First-principles data

At the DFT (PBEsol) level, Ga₄AlP₅ (R3m, No. 160) shows a volume of 20.2 A^3/atom.
According to DFT (PBE), ZnGeN2 (R3m) has a lattice parameter a of 3.224 Å, a lattice constant c of 15.97 Å, a calculated density of 5.754 g/cm³, a mean nearest-neighbour distance of 1.898 Å and a smallest interatomic separation of 1.807 Å.
According to rVV10, a film, in (0001) orientation, of Ni₂In₃ (thickness ~11 Å, Ag replacing the outermost In atoms) has an average DOS within approximately ±0.2 eV of the Fermi level of 0.561 states/eV per atom.
At the DFT (PBE) level, Cs2Ga2Cl3F3 (R3m) shows a calculated density of 3.772 g/cm³, a mean nearest-neighbour distance of 2.462 Å, a lattice parameter a of 7.137 Å, a lattice constant c of 17.02 Å and a mean bond length at the Ga site for 3-fold coordination of 2.365 Å.
According to HSE06@PBE, the GeSiO₄(100) surface (Pmn2₁, No. 31) (4.2 Å thick film) has an ionization potential (IP) of 8.56 eV.
At the PET-MAD-S 1.6 (machine-learned potential) level, neutral Hᵢ in orthorhombic OsB₂ (Pmmn, No. 59) (24-atom host supercell, B-rich regime) shows an energy of formation of 1.62 eV.
At the r2SCAN meta-GGA level, N_O in RbCOF₃ (P2₁/c, No. 14) (site fraction 1/4) shows a lattice parameter a of 5.838 Å, a unit-cell parameter b of 7.383 Å, a lattice constant c of 8.744 Å, an average distance from the dopant site to its nearest neighbor of 1.304 Å and a relative change in mean atomic volume of 1.465 %.
According to DFT (PBE), neutral V_Ni in L12 PtNi₃ (32-atom simulation cell) has an average DOS within approximately ±0.4 eV of the Fermi level of 1.522 states/eV per atom, a DOS spin polarization near EF of -54.06 %, a net spin magnetization integrated over the cell of 18.89 Bohr magnetons and a largest atomic spin magnetic moment of 0.862 Bohr magnetons.